DFT results

With DFT-HSE06, we obtain for Sn on Hf's site next to interstitial O in monoclinic HfO2 (P21/c) a binding energy of the complex ((Sn_Hf–O_i) (q = +2) formed from Sn_Hf (q = 0) + O_i (q = +2), positive = bound) of 0.13 eV, a binding energy of the complex ((Sn_Hf–O_i) (q = +1) formed from Sn_Hf (q = 0) + O_i (q = +1), positive = bound) of 0.09 eV, a binding energy of the complex ((Sn_Hf–O_i) (q = 0) formed from Sn_Hf (q = 0) + O_i (q = 0), positive = bound) of -0.02 eV and a binding energy of the complex ((Sn_Hf–O_i) (q = -2) formed from Sn_Hf (q = 0) + O_i (q = -2), positive = bound) of 0.06 eV.